Simulation summary

At the PET-OMAD-S (machine-learned potential) level, Zr₄MoN₄ [I4/m] shows a lowest optical phonon at the zone centre (negative if imaginary) of 121.5 cm⁻¹.
At the GGA-PBEsol level, WCoNi₂Al₄ [P4/mmm] shows a volume of 12.6 Å³/atom.
At the PET-OMat-S (machine-learned potential) level, Ru2Ni2Ge3Si [Pm] shows a bulk modulus of 153 GPa.
At the GGA-PBEsol level, Co₂Cu₅Al [R3̄m] shows a lowest optical phonon at the zone centre (negative if imaginary) of 49.34 cm⁻¹.